amorphous Al2O3 with no surface termination, one impact of a neutral 35 eV Ar atom, incident along the surface normal, impact point 0.1 Å from the centre of the widest gap among the topmost atoms, path 0.60 Å from O at 1.6 Å below the top and 1.78 Å from Al at 1.7 Å below the top, substrate at 0 K
functional: r2SCAN molecular dynamics
remark: one trajectory, not a mean; a learned potential made the glass
kinetic energy of all atoms neither sputtered nor reflected at the end of the run (299 fs): 7.63 eV
ΔPE at the last time step (299 fs): 12.97 eV
final energy loss to the surrounding solid through damping after 299 fs: 11.89 eV

initially bare TiN(100), after adding 8.4 O per nm², one impact of a neutral 25 eV Ar atom, incident along the normal, aimed at a point 0.1 Å from the highest Ti atom, on a line that passes 0.10 Å from Ti at the top and 1.90 Å from O 0.2 Å above the top, slab at 0 K
functional: r2SCAN molecular dynamics
remark: one trajectory, not a mean
kinetic energy of all atoms neither sputtered nor reflected at the end of the run (285 fs): 7.05 eV
ΔPE at the last time step (285 fs): 7.38 eV
final energy loss to the surrounding solid through damping after 285 fs: 7.92 eV

α-quartz SiO2(0001) with 9.7 geminal silanols per nm², after adding 5.6 HF per nm², one impact of a neutral 25 eV Ar atom, perpendicular incidence, aimed 0.1 Å off the highest Si atom, path 0.63 Å from O (3.1 Å above the top) and 0.63 Å from H (2.6 Å above the top), substrate at 0 K
functional: r2SCAN molecular dynamics
remark: the total energy wasn't well conserved; one trajectory, not a mean
kinetic energy of all atoms neither sputtered nor reflected at the end of the run (426 fs): 4.61 eV
ΔPE at the last time step (426 fs): 8.71 eV
final energy loss to the surrounding solid through damping after 426 fs: 11.39 eV

bare MgO(100), one impact of a neutral 15 eV Ar atom, incident along the normal, aimed at a point 0.1 Å from the highest atom, which is O, on a line that passes 0.09 Å from O at the top and 0.10 Å from Mg 2.1 Å below the top, slab at 0 K
functional: r2SCAN molecular dynamics
remark: the total energy wasn't well conserved; one trajectory, not a mean
kinetic energy of all atoms neither sputtered nor reflected at the end of the run (205 fs): 5.63 eV
ΔPE at the last time step (205 fs): 3.72 eV
final energy loss to the surrounding solid through damping after 205 fs: 2.57 eV